DFT results

- zinc aluminate spinel (space group Fd-3m): HSE06+BSE refractive index n at 589 nm with electron-hole interaction 1.853; vs expt.: refractive index = 1.79 (gahnite (spinel), at 589 nm)
- Pb4SnS2Se3 (space group R-3m): r2SCAN mean atomic volume 28 Å3/atom
- GeSiO4 (space group Fdd2), uniaxial strain ε = +3% along [001]: HSE06 calculated minimum vertical band gap 6.335 eV
- Co2Ni2CuAl5 (space group P2/m): PBEsol mean atomic volume 12 Å3/atom
- C40 TaSi2 (space group P6422): mTASK near-Fermi-level density of states (DOS, window half-width ≈ 0.2 eV) 0.303 states/eV per atom
- Ni3Fe (space group Pmmm): PBEsol+SOC calculated bandgap 0.0 eV
- benitoite-type BaSi4O9: r2SCAN mean atomic volume 12 Å3/atom
- HfZrRuCo (space group F-43m): r2SCAN total magnetic moment per atom 0.3 Bohr magnetons per atom